Simulation summary

lead sulphide in Cmcm, hydrogen in an interstitial position (Hᵢ) / r2SCAN+rVV10, against HSE06's band edges / donor CTL below the CB minimum: 0.14 eV / acceptor energy level E_A measured from the top of the valence band: 1.48 eV / min(E_T − E_V, E_C − E_T) for the deepest defect level: 0.14 eV / H⁺ interstitial formation energy at the valence band edge: 0.39 eV
cubic Sc2O3 in Ia-3, interstitial F / r2SCAN, against HSE06's band edges / donor CTL below the CB minimum: 4.41 eV / acceptor energy level E_A measured from the top of the valence band: 1.29 eV